{"compound": "diamond-cubic Ge", "space_group": "Fd-3m", "system": "Al on Ge's site next to Sb on Ge's site, at the measured lattice, charge 0, C3v symmetry, local vibrational mode: the highest of 2, 2-fold degenerate", "method": "r2SCAN", "mode kinetic energy fraction on the defect Al": 0.77, "squared amplitude of the normalized mass-weighted eigenvector on a Ge atom 2.42 Å from the defect Al, largest of 3 such values": 0.07, "fraction of the mode's kinetic energy on a Ge atom 2.42 Å from the defect's Al atom (2nd largest fraction among 3 such atoms)": 0.07, "fraction of the mode's kinetic energy on a Ge atom 2.42 Å from the defect's Al atom (3rd largest fraction among 3 such atoms)": 0.07}
{"compound": "zinc-blende ZnTe", "system": "hydrogen–vacancy defect pair (Hᵢ–V(Te)), charge +1, C2v symmetry, local vibrational mode: the 2nd highest of 4 found about its light atoms, a bend or wag of H across its bonds to Zn and Zn", "method": "r2SCAN", "mode kinetic energy fraction on the defect H": 0.99, "angle between ⟨100⟩ and the displacement of the defect H atom [°]": 0}
{"compound": "monoclinic zirconium oxide", "system": "titanium–nitrogen defect pair (TiZr–NO), charge +2, at a 3-fold site of O, C1 symmetry, local vibrational mode: the only one, mainly a stretch of O-N", "method": "r2SCAN", "mode kinetic energy fraction on the defect N": 0.54, "normalized kinetic energy distribution (KED) weight in the mode for a neighboring O atom 1.37 Å away from the defect's N": 0.45}
{"compound": "4H-SiC", "space_group": "P63mc", "system": "Ga on Si's site next to Mg on Si's site, 4H polytype, charge -1, Cs symmetry, local vibrational mode: the 3rd highest of 3, mostly of atoms other than the defect's Mg, in a phonon gap", "method": "r2SCAN", "remark": "the ground state's spin is unsure", "fractional contribution to the mode kinetic energy from a C neighbour 2.13 Å away from the Mg of the defect": 0.61, "fraction of the mode's kinetic energy on a nearby Si atom (largest contribution among 3 such atoms)": 0.09, "normalized kinetic energy distribution (KED) weight of the Si atom contributing 2nd most to the mode out of 3 nearby": 0.06, "mode kinetic energy fraction on the 3rd-largest contributor of 3 nearby Si atoms": 0.06, "mode kinetic energy fraction on the defect Mg": 0.04, "mode KE fraction on one nearby C": 0.02}
{"compound": "B3 aluminium arsenide", "system": "vacancy–carbon defect pair (VAs–CAs), charge 0, Cs symmetry, local vibrational mode: the highest of 11 found about its light atoms, mainly a stretch of Al-C", "method": "r2SCAN", "remark": "the defect has a further local mode, which wasn't calculated", "mode kinetic energy fraction on the defect C": 0.80, "normalized kinetic energy distribution (KED) weight in the mode for a neighboring Al atom 1.96 Å away from the defect's C": 0.16, "angle between ⟨111⟩ and the displacement of the defect C atom [°]": 25}
{"compound": "alpha-gallium(III) nitride", "system": "fluorine–beryllium defect pair (Fᵢ–Be(Ga)), charge -1, Cs symmetry, local vibrational mode: the 3rd highest of 7, mostly of atoms other than the defect's F and Be", "method": "r2SCAN", "remark": "may lie within the host's longitudinal optical band", "normalized kinetic energy distribution (KED) weight in the mode for a neighboring N atom 1.79 Å away from the defect's Be": 0.38, "normalized kinetic energy distribution (KED) weight in the mode for a neighboring N atom 1.80 Å away from the defect's Be": 0.38, "mode kinetic energy fraction on the defect F": 0.03}
{"compound": "zinc-blende indium(III) phosphide", "system": "phosphorus–nitrogen defect pair (PIn–NP), charge 0, C3v symmetry, local vibrational mode: the 2nd highest of 7 found about its light atoms, 2-fold degenerate", "method": "r2SCAN", "remark": "further local modes may be missing", "mode kinetic energy fraction on the defect P": 0.44, "max. E_kin(atom)/E_kin(mode) among the 3 P atoms at 2.28 Å from the defect P": 0.19, "weight in the mode's kinetic energy distribution (KED) of a single P at 2.28 Å from the defect P, 2nd highest of 3 such atoms": 0.17, "mode kinetic energy fraction on the 3rd largest contributor of the 3 P neighbours 2.28 Å from the defect's P": 0.16}
{"compound": "zinc-blende gallium(III) arsenide", "system": "oxygen–magnesium defect pair (OAs–MgGa), charge 0, Cs symmetry, local vibrational mode: the highest of 4, shared by the defect's Mg and O", "method": "r2SCAN", "mode kinetic energy fraction on the defect O": 0.78, "mode kinetic energy fraction on the defect Mg": 0.20, "angle between ⟨111⟩ and the displacement of the defect O atom [°]": 21}
{"compound": "bixbyite In2O3", "space_group": "Ia-3", "system": "N on O's site next to Si on In's site, charge +4, C1 symmetry, local vibrational mode: the highest of 6 found about its light atoms, shared by the defect's Si and N", "method": "r2SCAN", "remark": "the defect has a further local mode, which wasn't calculated", "mode kinetic energy fraction on the defect N": 0.63, "mode kinetic energy fraction on the defect Si": 0.13, "normalized kinetic energy distribution (KED) weight in the mode for a neighboring O atom 1.44 Å away from the defect's N": 0.12, "normalized kinetic energy distribution (KED) weight in the mode for a neighboring O atom 1.49 Å away from the defect's N": 0.07, "normalized kinetic energy distribution (KED) weight in the mode for a neighboring O atom 1.61 Å away from the defect's Si": 0.05, "angle between ⟨110⟩ and the displacement of the defect N atom [°]": 11}